Computed values

[DFT-PBE] BrCd3Cl3F2 (space group No. 42): Cl–neighbour distance averaged over the 3 closest atoms = 2.674 angstrom